Within rev-vdW-DF2//r2SCAN+rVV10, (cyclopentadienyl)tris(dimethylamido)hafnium adsorbed on a full inhibitor layer of hexanethiol (bound by HexSH → C6H13S* + ½ H2; 6.1 per nm²), less one molecule per cell, on bare W(110) (1.48 nm² cell) (remark: not checked against measurements; the reference layer relaxed to a lower form) is found to have a molecular adsorption energy (negative if bound) of -0.68 eV.